DFT results

r2SCAN predicts that a neutral Br vacancy defect (Vac_Br) (site 2 of 3) in ordered La₂Br₂.₅Cl₀.₅ (space group C2/m, #12) (30-atom cell, chemical potentials of the pure elements) has a formation energy of 4.27 eV.

SOGGA gives ordered Pb₄SnSe₃Te₁.₅S₀.₅ (space group Pm, #6) a formation energy of -0.44 eV per atom.

r2SCAN predicts that a N-for-O substitution (N_O) (next to 2 Pb) in PbK₂O₃ (space group Cmc2₁, #36) (1 out of 18) has a net spin moment of the cell of 1 μB and a largest spin moment on one atom of 0.854 μB.

N12 gives RuNi3Al4 (space group P4/mmm) (remark: doubtful: it includes the strain energy of another functional's geometry) a formation energy of -0.71 eV per atom.